{"compound": "rearranged F-bearing amorphous Al2O3 surface at an adsorbed HF coverage of 5.4 nm⁻²", "system": "removal of one surface atom as H2O(g), 1.11 nm² cell", "method": "rev-vdW-DF2//r2SCAN+rVV10", "remark": "not checked against measurements; a rebuilt layer, which a real surface needn't reach; an upper bound; one patch of a glass that a learned potential made", "energy cost of removal at the easiest site found, with any ligands abstracted from the surface [eV]": 1.13}
{"compound": "bare Al(100) following iodine adsorption, 12.6 × 10¹⁴ cm⁻² I added", "system": "removal of one surface atom as AlI2(g), 1.27 nm² cell", "method": "rev-vdW-DF2//r2SCAN+rVV10", "remark": "not checked against measurements; a lower structure may exist; a rebuilt layer, which a real surface needn't reach; an upper bound", "energy cost of removal at the easiest site found, with any ligands abstracted from the surface [eV]": 1.53}
{"compound": "HCl/Cu2O(111) (14.5 molecules nm⁻² adsorbed on the clean surface)", "system": "removal of one surface atom as CuCl(g), 1.24 nm² cell", "method": "HSE06//r2SCAN+rVV10", "remark": "not checked against measurements; a rebuilt layer, which a real surface needn't reach; an upper bound", "energy cost of removal at the easiest site found, with any ligands abstracted from the surface [eV]": 1.23}
{"compound": "bare InP(110) following chlorine adsorption, 5.4 × 10¹⁴ cm⁻² Cl added", "system": "removal of one surface atom as InCl(g), 1.47 nm² cell", "method": "RPBE//r2SCAN+rVV10", "remark": "not checked against measurements; a rebuilt layer, which a real surface needn't reach; an upper bound", "energy cost of removal at the easiest site found, with any ligands abstracted from the surface [eV]": 1.64}